{"compound": "Zr2ScFe2Cu", "space_group": "I4mm, No. 107", "system": "+3.6% biaxial strain in (110), no Poisson relaxation", "method": "GAM", "density of states N(E) averaged over approximately EF ± 0.4 eV [states/eV per atom]": 0.875}
{"compound": "Mg2Pb5S5Se2", "space_group": "Cm", "method": "r²SCAN", "lattice parameter a [angstrom]": 18.13, "unit-cell parameter b [angstrom]": 4.087, "unit-cell parameter c [angstrom]": 10.07, "density ρ [g cm⁻³]": 6.683, "average nearest-neighbour interatomic distance [angstrom]": 2.758, "lattice angle β of the conventional cell [deg]": 110.9}
{"compound": "Nb2AlSn3", "space_group": "Fdd2, No. 43", "method": "PET-MAD-S 1.6 (machine-learned potential)", "bulk modulus [GPa]": 86}
{"compound": "Ti2FeN", "space_group": "P63/mmc", "system": "on the lattice of Hf2FeN", "method": "GGA-PBEsol", "degree of spin polarisation around EF [%]": -13.76, "max. atomic spin moment ms [μB]": 2.088, "orbital magnetic moment of the most magnetic element [μB]": 0.081}
{"compound": "Pb6STe5", "space_group": "C2/m, No. 12", "system": "+2% biaxial strain in (010), no Poisson relaxation", "method": "PET-OMat-S (machine-learned potential)", "strain energy [meV/atom]": 7.307, "mean in-plane stress σ∥ (positive = tensile) [GPa]": 1.659}
{"compound": "Mg2Cd8S6TeSe3", "space_group": "Pm, No. 6", "method": "r²SCAN", "minimum first-shell coordination distance d_min of Se [angstrom]": 2.535, "longest Se–neighbour distance in the first coordination sphere [angstrom]": 2.687}
{"compound": "mercury tetraborate", "space_group": "Cmcm, No. 63", "method": "LDA", "remark": "doubtful: it includes the strain energy of another functional's geometry", "formation enthalpy [eV/atom]": -2.4}
{"compound": "CoPt4Cu3", "space_group": "P3m1", "method": "PET-OMat-S (machine-learned potential)", "lowest zone-centre optic mode frequency (negative when imaginary) [cm^-1]": 29.83}
{"compound": "BaAl2ZrO6", "space_group": "R-3, No. 148", "method": "SevenNet-l3i5+D3(BJ) (machine-learned potential)", "bulk modulus [GPa]": 105}
{"compound": "Sr3PbH2", "space_group": "Cmcm", "method": "rev-vdW-DF2", "remark": "doubtful: the gap is so narrow that the bands may be crossed or inverted", "computed lowest direct bandgap [eV]": 0.096}
{"compound": "ZnIn8", "space_group": "I4/mmm, No. 139", "system": "at a pressure of 2 GPa", "method": "WC", "computed band-gap energy [eV]": 0.0}
{"compound": "C8H5ClN4", "space_group": "P-1, No. 2", "system": "at a pressure of 4.5 GPa", "method": "HSE06+D3(BJ)", "remark": "doubtful: the cell isn't fully relaxed", "computed lowest direct bandgap [eV]": 3.479, "mh* (harmonic average over directions) [m_e]": 1.120}